## B_Si–H complex near the interface of HfO2/SiO2 on Si0.75Ge0.25(001) strained to Si, 0.0 Å deep in Si0.75Ge0.25, from interface 1 at its top (001) face bordering SiO2
r2SCAN results
remark: one site in one model; not checked against measurements
Eb (>0 bound) vs. interstitial H at 6.6 Å in Si0.75Ge0.25, EF = E_VBM(Si0.75Ge0.25): 2.05 eV
ΔEb (positive if bound) with respect to H_i 6.6 Å deep in the Si0.75Ge0.25, EF at midgap(Si0.75Ge0.25): 2.21 eV
Eb (positive = bound) vs. H_i at 6.6 Å depth in Si0.75Ge0.25, EF = E_CBM of Si0.75Ge0.25: 1.66 eV